Computed values

monoclinic Bi3La4N2 (C2/m) / r²SCAN+rVV10 / bulk modulus B: 32 GPa
tetragonal Sn2Cu4Sr (I4/mcm) / r²SCAN / bulk modulus B: 84 GPa
tetragonal Rh2CoTi3 (P4/mmm) / r²SCAN / bulk modulus B: 191 GPa
orthorhombic Ga8Ag3Er3 (Immm) / r²SCAN / bulk modulus B: 92 GPa